We ran HSE06+SOC on n-type carriers in AsOF3 (P1, No. 1) and found that its thermoelectric power (TEP) at 900 K with doping of 1e+18 per cubic centimetre is -601 μV/K, its thermoelectric power (TEP) at 900 K with doping of 1e+19 per cubic centimetre is -404 μV/K, its thermoelectric power (TEP) at 900 K with doping of 1e+20 per cubic centimetre is -214 μV/K and its thermoelectric power (TEP) at 900 K with doping of 1e+21 per cubic centimetre is -75 μV/K.
We ran r²SCAN+rVV10 on MnPt3Se8 (R-3m) (at 300 K) and found that its median heat-carrier speed in the most thermally conductive direction is 1.9 km s⁻¹ and its median relaxation time of heat-carrying phonons along the highest-κ direction is 47 ps.
When positive charge carriers (holes) in zinc-blende GaSb (F-43m, No. 216) is calculated with r²SCAN+SOC (remark: The undoped crystal's own electrons and holes change the coefficient by 10 μV/K or more up to 10¹⁸ per cm³ at 600 K and up to 10¹⁹ at 900 K, and the second set's often at heavier doping and lower temperature too. Those values, of which some even have their sign reversed, hang on the gap, and on giving electrons and holes the same relaxation time. r2SCAN usually makes a gap too narrow. HSE06 gives these bands a gap of 0.66 eV), the thermoelectric power (TEP) at 900 K with doping of 1e+18 per cubic centimetre is -136 μV/K, the thermoelectric power (TEP) at 900 K with doping of 1e+19 per cubic centimetre is 238 μV/K and the thermoelectric power (TEP) at 900 K with doping of 1e+20 per cubic centimetre is 174 μV/K.
When Ba4InIrO8 (Cmmm) is calculated with r²SCAN and HSE06, the max. polar LO freq. is 671 cm^-1.
We ran r2SCAN on Y6CrSi2S14 (P1, No. 1) (temp. 300 K) and found that its κL,a is 1.7 W/(m·K), its κL along b is 1.6 W/(m·K) and its κph ∥ c is 1.6 W/(m·K).
When T′-Pr2CuO4 is calculated with r2SCAN, the constant-volume specific heat (Cv, 298 K) is 0.357 J/g·K.
When Cu2GaAlS4 (I-42m) is calculated with r2SCAN, the high-frequency dielectric constant is 6.59, the lattice contribution to the static dielectric constant is 2.25, the n is 2.57, the birefringence magnitude is 0.089, the sub-bandgap reflectance is 0.193 and the high-frequency polarizability α∞ is 22.9 Å³ per formula unit.
We ran r2SCAN on MgTa2O6 (P321, No. 150) (remark: signs depend on the cell's orientation) and found that its electro-optic tensor element r41 is 0.81 pm/V and its electro-optic tensor element r11 is 0.80 pm/V.
When K2CaZr(C2O4)4·8H2O (I-4, No. 82) is calculated with r²SCAN+rVV10 and r²SCAN, the frequency of the most intense Raman mode is 3380 cm^-1, the area % of the strongest Raman peak is 13, the Raman efficiency (strongest line) is 45 ×10⁻⁹ per cm per sr, the Raman scattering efficiency integrated over the whole spectrum is 340 ×10⁻⁹ per cm per sr and the isotropic average of the electronic dielectric tensor is 2.40.
When Cu2ZnSiTeSe3 (Cm, No. 8) (temp. 600 K) is calculated with r2SCAN, the lattice contribution to the thermal conductivity along a within one grain of size 100 nm is 1.5 W/(m·K), the grain-interior phonon thermal conductivity parallel to b at 100 nm grain size is 1.5 W/(m·K) and the lattice thermal conductivity along the c axis within a single 100 nm grain is 1.3 W/(m·K).
We ran r²SCAN+rVV10 on RbPrSe2 (R-3m, No. 166) and found that its avg. on-site spring constant k of Rb is 35 N/m, its avg. on-site spring constant k of Pr is 110 N/m and its avg. on-site spring constant k of Se is 78 N/m.
When SrLa2ZrO6 (R3, No. 146) is calculated with r2SCAN, the stiffness matrix element C11 is 223 GPa, the stiffness matrix element C12 is 120 GPa, the stiffness matrix element C13 is 67.0 GPa, the stiffness matrix element C33 is 118 GPa, the stiffness matrix element C44 is 46.8 GPa and the stiffness matrix element C14 is 3.0 GPa.
We ran r²SCAN+SOC on n-type carriers in weberite-type Y3TaO7 (C2221, No. 20) and found that its thermoelectric power (TEP) at 300 K with doping of 1e+18 per cubic centimetre is -585 μV/K, its thermoelectric power (TEP) at 300 K with doping of 1e+19 per cubic centimetre is -389 μV/K, its thermoelectric power (TEP) at 300 K with doping of 1e+20 per cubic centimetre is -209 μV/K and its thermoelectric power (TEP) at 300 K with doping of 1e+21 per cubic centimetre is -73 μV/K.
We ran r2SCAN on Ba2Lu2O5 (P4/mmm, No. 123) and found that its calculated E_gap is 2.36 eV.
When positive charge carriers (holes) in tetragonal YOF is calculated with HSE06+SOC, the thermoelectric power (TEP) at 300 K with doping of 1e+18 per cubic centimetre is 771 μV/K, the thermoelectric power (TEP) at 300 K with doping of 1e+19 per cubic centimetre is 573 μV/K, the thermoelectric power (TEP) at 300 K with doping of 1e+20 per cubic centimetre is 375 μV/K and the thermoelectric power (TEP) at 300 K with doping of 1e+21 per cubic centimetre is 180 μV/K.
We ran r²SCAN+rVV10 on Sr3Ca3TiS8 (R-3m, No. 166) (temp. 600 K) and found that its phonon frequency below which 50% of the heat is carried is 49 cm^-1 and its phonon frequency below which 90% of the heat is carried is 125 cm^-1.
We ran r2SCAN on LuCu2O4 (I41/a) and found that its root-mean-square displacement of Lu along one axis at 0 K is 0.029 Å, its root-mean-square displacement of Cu along one axis at 0 K is 0.037 Å and its root-mean-square displacement of O along one axis at 0 K is 0.052 Å.
We ran r2SCAN on Ca6PtO8 (Fm-3m, No. 225) and found that its E above hull is 0.0 meV/atom, its E_coh per atom is 5.48 eV per atom, its ρ is 4.44 g/cm^3 and its E_form (SOC) is -2.763 eV per atom.
We ran r2SCAN on BaDy2O4 (Pnma) (at 300 K) and found that its median group velocity of heat-carrying phonons along the direction of lowest thermal conductivity is 2.0 km s⁻¹ and its median lifetime of heat-carrying phonons along the direction of lowest thermal conductivity is 24 ps.
When CuBe2GaTe4 (I-42m, No. 121) is calculated with r²SCAN+rVV10, the Te c-axis RMS displacement at 298 K is 0.090 Å and the Te RMS displacement ⊥ c at 298 K is 0.090 Å.
We ran r²SCAN+SOC on electrons in LiCaGaF6 (P-31c) and found that its thermoelectric power (TEP) at 600 K with doping of 1e+18 per cubic centimetre is -519 μV/K, its thermoelectric power (TEP) at 600 K with doping of 1e+19 per cubic centimetre is -323 μV/K and its thermoelectric power (TEP) at 600 K with doping of 1e+20 per cubic centimetre is -146 μV/K.
We ran HSE06+SOC on 1T-ZrSe2 and found that its 600 K intrinsic carrier concentration is 4e+16 per cm³ and its 900 K intrinsic carrier concentration is 1.1e+18 per cm³.
We ran r²SCAN+rVV10 and r²SCAN on Sr3SbP (Pnma, No. 62) and found that its frequency of the strongest IR mode is 230 cm^-1, its intensity of the strongest IR band is 380 km/mol, its total infrared absorption intensity is 1733 km/mol and its max. polar LO freq. is 283 cm^-1.
When AlSnO(BO3) (Pnma, No. 62) is calculated with r2SCAN, the max. polar LO freq. is 1355 cm^-1.